DFT results

Co₄FeNi(112̄0) slab (P3m1, #156), 4.9 Å film
functional: r²SCAN
remark: doubtful: the cells may differ in a second way, such as a distortion that only some of them made, so their differences needn't come from the stated change
mean NN distance: 2.369 Å
height difference between the highest and lowest nuclei in the film: 3.895 Å